PET-MAD-S 1.6 (machine-learned potential) gives orthorhombic PbCd3SeTe3 (Pmm2, #25) (remark: without LO-TO splitting) a highest optical phonon frequency at Γ of 161 cm^-1.
rev-vdW-DF2 gives rhombohedral TaTe2H (R3m, #160) (remark: without LO-TO splitting) a highest optical phonon frequency at Γ of 929 cm^-1.
r²SCAN gives tetragonal ordered Mg0.5Zn0.5O (P4/nmm, #129) (at 3 GPa) a κl,avg (300 K) of 17.30 W/(m·K), a lattice contribution to the thermal conductivity normal to the c axis at 300 K of 19.00 W/(m·K), a c-axis lattice thermal conductivity at 300 K of 13.89 W/(m·K) and an isotopically pure lattice thermal conductivity κ_pure at 300 K, averaged over x, y and z of 17.68 W/(m·K).
r²SCAN gives half-Heusler LuNiSb (F-43m) a computed energy band gap of 0.31 eV.
GGA-PBEsol predicts that tetragonal NaBa4CuC2O10 (I-42m, #121) (at 6 GPa) has an atomic volume of 13.3 Å³/atom.
HSE gives orthorhombic MnHgS2 (Pmc21, #26) (remark: not the ground state) a magnetic moment of 1.25 μB/atom.
r2SCAN+D3(BJ)-ATM gives monoclinic Ba4Y3LuO10 (Cm, #8) (remark: doubtful) a directionally averaged hole effective mass (harmonic mean) of 0.919 m0.
PBE0 gives tetragonal MgSc2ZrN4 (I-42m, #121) a bulk modulus B of 142 GPa.
LDA gives tetragonal ordered Al0.75In0.25Te (I-42m, #121) a heat of formation of -0.11 eV atom⁻¹.
MS-PBEl predicts that Y5SbAs4 (Immm) has a heat of formation of -1.54 eV atom⁻¹.
r²SCAN gives Mg5Y (Cmmm) a wavenumber of the lowest-lying optical phonon at the Brillouin zone centre (negative if imaginary) of 140.7 cm^-1.
SevenNet-l3i5 (machine-learned potential) gives BaMgOS (P63mc) a wavenumber of the lowest-lying optical phonon at the Brillouin zone centre (negative if imaginary) of 49.07 cm^-1.
TASK gives tetragonal YLuPSbO8 (I-4m2, #119) (remark: doubtful) a directionally averaged hole effective mass (harmonic mean) of 5.312 m0.
HSE predicts that tetragonal Mo2Ge (P4/nmm, #129) has a heat of formation of 0.05 eV atom⁻¹.
SevenNet-l3i5 (machine-learned potential) gives BaWF6 (Fm-3m) (+1% uniaxial strain along [001]) a strain energy per atom of 0.794 meV atom⁻¹ and a uniaxial stress σ (positive in tension) of 0.974 GPa.
r2SCAN+D4 gives tetragonal NaLiSrSiO4 (I-4, #82) (-3% biaxial strain in the (001) plane, other dimensions held) a static dielectric constant κ of 7.7.
PET-OMat-S (machine-learned potential) gives tetragonal MnCo3Ga4 (P4/mmm, #123) (+3% uniaxial strain along [001]) (remark: doubtful: it relaxed to a cell whose proportions differ from the given one's by over 8%) a wavenumber of the lowest-lying optical phonon at the Brillouin zone centre (negative if imaginary) of 76.65 cm^-1.
LDA predicts that Ca2PdO4 (Cmmm) has a maximum zone-centre phonon frequency ω_max of the modelled cell of 549.2 cm^-1.
r2SCAN+D3(BJ) predicts that rhombohedral Cd2Sc3InO8 (R-3m, #166) (-3.6% biaxial strain in the (0001) plane, other dimensions held) has a strain energy per atom of 41.21 meV atom⁻¹ and an average of the two in-plane principal stresses (tension taken as positive) of -15.01 GPa.
optB88-vdW gives Ga2Al2P3Sb (R3m) (+4.5% shear strain between [0001] and [1-100]) (remark: doubtful: the gap is so narrow that the bands may be crossed or inverted) a computed energy band gap of 0.09 eV.
HSE gives wolframite-type InVO4 (P2/c) (-1.5% biaxial strain in the (100) plane) a computed Eg^dir of 3.139 eV.
r2SCAN+D3(BJ) gives tetragonal Ba2SeH2 (I4/mmm, #139) a heat of formation of -1.33 eV atom⁻¹.
LDA gives tetragonal ordered Hg0.2Zn0.8S (I-4, #82) an effective mass of electrons of 0.13 m0.
DD-r2SCANH predicts that trigonal InGa7Se6S2 (P3m1, #156) (at 1.5 GPa) has a computed energy band gap of 2.03 eV.